Simulation summary

- H6SeSBr2 (space group R3m, rhombohedral), +0.5% biaxial strain in the (0001) plane: HSE06+BSE Eb^exc of the direct-exciton ground state 0.742 eV, lowest optically allowed excitonic transition energy 4.852 eV, index of refraction at 589 nm (excitons included) 2.251
- Mg2Zn3Te2O3 (space group P1): MACE-MPA-0 (machine-learned potential) VRH shear modulus G 24.28 GPa, aggregate Young's modulus Y (VRH) 64.96 GPa, Poisson's ratio (Hill) 0.338, longitudinal sound speed in the polycrystalline material 4.410 km/s, transverse sound velocity vt of the polycrystalline aggregate 2.183 km/s, θD from the mean sound velocity 279.1 K